DFT results

When orthorhombic BaCu2S2(001) (5.1 Å slab) is calculated with r2SCAN+D4, the theoretical band gap is 0.9 eV. Experimentally, bulk BaCu2S2 (α, Pnma) has a band gap of 2.3 eV.
When monoclinic CuRu2PtZn (space group C2/c) is calculated with DFT-HSE06, the theoretical band gap is 0.0 eV.
We ran DFT-PBEsol on Cu2HfTe3 (space group C2/m) and found that its theoretical band gap is 0.0 eV.
We ran DFT-HSE06 on the (0001) surface of Ir3Rh (space group P63/mmc) (4.4 Å film) and found that its theoretical band gap is 0.0 eV.